{"formula": "α-aluminium oxide", "case": "complex of a F dopant on an O site and a Zn dopant on an Al site, charge 0, atom: Al with 5 O at 1.84 to 1.95 Å and 1 F at 1.89 Å, 1.9 Å from the defect", "xc": "r2SCAN ΔSCF", "remark": "such values missed their lab check, which had only other elements", "Al 2p core-level shift relative to the perfect crystal [eV]": 0.43, "initial-state Al 2p binding-energy shift with respect to the pristine crystal [eV]": 0.38, "core-hole screening component of the aluminum 2p XPS chemical shift vs. the defect-free crystal [eV]": 0.05}